Calculated properties

Compound & Space group & Theory & Density [g/cm³] & Mean distance to the nearest neighbour [Å] & Lattice constant a [Å] & Lattice constant c [Å] & Mean distance from the Ru site to its 9 nearest neighbours [Å] \\
\hline
TiRu & P4/nmm & PBEsol & 8.512 & 2.519 & 3.091 & 6.082 & 2.719 \\